DFT results

* Yb$_4$Zr$_3$TiO$_{12}$ (P$\bar{1}$): r2SCAN formation energy -3.6 eV per atom
* Hf4AsN4Te (P-6m2): r2SCAN formation energy -1.6 eV per atom
* RhIn$_{13}$Bi$_{13}$ (R3): r²SCAN+rVV10 formation energy 0.0 eV per atom
* Li$_2$SrCu$_2$N$_2$ (P4/mbm): r2SCAN formation energy -0.4 eV per atom
* Lu$_3$Cu$_3$Sb$_4$ (I$\bar{4}$3d): r2SCAN formation energy -0.7 eV per atom
* Ag$_2$ZnF$_4$ (Pbca): r2SCAN formation energy -1.8 eV per atom
* Li$_{16}$La$_7$Co$_8$InH$_{64}$ (P$\bar{3}$m1): r2SCAN formation energy -0.4 eV per atom
* RbGa$_3$Te$_4$ (Cm): r²SCAN+rVV10 formation energy -0.6 eV per atom